r2SCAN+rVV10 predicts that cubic LaMg2(111) on a hexagonal Mg(0001) substrate has a W_sep of 1.52 J m-2, a shortest interfacial contact distance of 3.07 Å and a junction contact potential of -0.755 eV.

r2SCAN+rVV10 predicts that hexagonal YB2(10-11) on an orthorhombic Ag3Sn(100) substrate has a W_sep of 1.88 J m-2, a shortest interfacial contact distance of 2.34 Å and a junction contact potential of -1.28 eV.

r2SCAN+rVV10 predicts that rock-salt LiI(100) on an orthorhombic CaSO4(010) substrate has a W_sep of 0.365 J m-2, a shortest interfacial contact distance of 2.05 Å and an interface dipole potential of 0.379 eV.

r2SCAN+rVV10 gives pyrite-type RuSe2(100) on a hexagonal InN(11-20) substrate a W_sep of 2.00 J m-2, a shortest interfacial contact distance of 2.31 Å and an interface dipole potential of 0.235 eV.

r2SCAN+rVV10 predicts that tetragonal YB4(100) on an orthorhombic Pb3O4(110) substrate (remark: this method failed a lab check: work of separation) has a W_sep of 1.07 J m-2.

r2SCAN+rVV10 predicts that Fm-3m Ni(111) on Fm-3m Au(111) has a W_sep of 3.05 J m-2, a shortest interfacial contact distance of 2.48 Å and a junction contact potential of -0.432 eV.

r2SCAN+rVV10 predicts that cubic NiAl(110) on a fcc Cu(110) substrate has a W_sep of 3.12 J m-2, a shortest interfacial contact distance of 2.37 Å and a junction contact potential of 0.396 eV.

r2SCAN+rVV10 gives Fm-3m Pd(110) on I4/m Ga2Te5(100), fit 3 (remark: this method failed a lab check: work of separation) a W_sep of 2.58 J m-2.

r2SCAN+rVV10 predicts that Pm-3m FeCo(110) on P-6m2 WC(10-10) has a W_sep of 4.86 J m-2, a shortest interfacial contact distance of 1.89 Å and a junction contact potential of -0.388 eV.

r2SCAN+rVV10 predicts that hexagonal TaB2(10-11) on a hexagonal Hf2S(0001) substrate has a W_sep of 4.40 J m-2, a shortest interfacial contact distance of 2.38 Å and a junction contact potential of 0.00827 eV.

r2SCAN+rVV10 predicts that cubic SrF2(111) on a cubic BaSnO3(100) substrate, lattice match 3 has a W_sep of 0.747 J m-2, a shortest interfacial contact distance of 2.10 Å and an interface dipole potential of -0.291 eV.

r2SCAN+rVV10 predicts that cubic Ba3SnO(110) on an orthorhombic Ca3GeO(121) substrate (remark: this method failed a lab check: work of separation) has a W_sep of 0.821 J m-2.

r2SCAN+rVV10 gives P63/mmc Mg(10-10) on Pm-3m MgAu(110) a W_sep of 1.64 J m-2, a shortest interfacial contact distance of 2.65 Å and a junction contact potential of -0.503 eV.

r2SCAN+rVV10 predicts that γ′-Cu3Al(001) on a hexagonal Pr(0001) substrate has a W_sep of 2.77 J m-2, a shortest interfacial contact distance of 2.75 Å and a junction contact potential of 1.40 eV.

r2SCAN+rVV10 predicts that Pmmn TaNi3(100) on I41/amd TbPO4(110) (remark: this method failed a lab check: work of separation) has a W_sep of 1.00 J m-2.

r2SCAN+rVV10 gives cubic La(110) on a fcc Rh(110) substrate, lattice match 3 a W_sep of 4.42 J m-2, a shortest interfacial contact distance of 2.62 Å and a junction contact potential of -1.55 eV.